Computed values

Within r2SCAN+D3(BJ), Sb substituting for S (site 2 of 5) in Sn2Pt2S5Se3 in Pm (1 in 10) is found to have a unit cell dimension a of 6.431 angstrom, a unit-cell edge length b of 3.657 angstrom, a cell parameter along the c axis of 11.53 angstrom, an average of the 3 shortest interatomic distances from the doping site of 2.823 angstrom and a change in cell volume per atom of 1.282 %. The Sc_Sr defect in H4N2Sr in Fddd (site fraction 1/4) was studied in DFT-r2SCAN, where its unit cell dimension a equals 7.346 angstrom, its unit-cell edge length b equals 7.538 angstrom, its cell parameter along the c axis equals 11.10 angstrom, its average of the 14 shortest interatomic distances from the doping site equals 2.521 angstrom and its change in cell volume per atom equals -6.540 %.